Computed values

AlH3(N(CH3)3)(a) → AlH3(a) + N(CH3)3(a) over Rh (111) at a F precoverage of 9.9 per nm², 1.01 nm² cell
functional: RPBE//rev-vdW-DF2
remark: an adsorbed state may be short-lived; it may split as it lands
activation barrier from the adsorbed reactant: 2.13 eV

SiH2I2* → SiHI2* + H* step on Si-terminated CoSi2(111) at a PF3 precoverage of 1.8 nm⁻², 1.12 nm² cell
functional: rev-vdW-DF2
remark: this method missed its lab check on clean surfaces' barriers; any barrier to entering the layer is left out
energy of the transition state relative to the gas-phase reactant: -0.14 eV